Computed values

With GGA-PBEsol, we obtain for a single Au adatom on Pd(100) (remark: the same calculation in r2SCAN+rVV10 missed its lab check on barriers) an adatom migration barrier for hopping in the most favourable direction of 0.705 eV and an E_exch, barrier for swapping with a top-layer atom of 0.984 eV.

Calculations on the Nb–F complex (Nb_{Zr}–F_{i}) in monoclinic ZrO2 (space group P21/c) (charge +1, spin 1/2, about C1 symmetry, nucleus: Zr with 7 O at 2.05 to 2.28 Å, 4.27 Å from the atom with the most spin) with HSE (remark: a lower, rearranged state exists) yield an e²qQ/h (⁹¹Zr) of -27.6 MHz, an asymmetry of the EFG tensor of 0.12, a ∫(ρ↑ − ρ↓) dV over the atom's Voronoi cell of 0.005 electrons, a local s-channel spin population (PAW-sphere projection) of 0.002 electrons, a p-orbital spin population in the atom's PAW sphere of 0.001 electrons and a d-orbital spin population in the atom's PAW sphere of 0.002 electrons.

With transition-state theory on RPBE, we obtain for an isolated Zr adatom at the A-type step (square microfacet) of Ni(111) (remark: the same calculation in r2SCAN+rVV10 missed its lab check on barriers; only a scale, as the barrier is under 3 kT) an adatom jump rate per path on the terrace at 100 °C of 1.3e+11 s⁻¹, an adatom jump rate per path on the terrace at 250 °C of 3e+11 s⁻¹ and an adatom jump rate per path on the terrace at 400 °C of 4.6e+11 s⁻¹.

With RPBE//r²SCAN+rVV10, we obtain for the reaction SiH2Cl2(g) + NH2* → NH(SiH2Cl)* + HCl(g) (exchange with a surface group; the two bonds swap partners) at a surface Al atom on otherwise clean AlN(10-10) (a neighbouring N bears H, 1.23 nm² cell) (remark: not checked against measurements; the reference surface relaxed to a lower form; the surface rearranged as it relaxed) an energy change on reactant adsorption (adsorbed minus separated) of -2.02 eV and a reaction energy after byproduct desorption, relative to the separated reactants of 0.45 eV.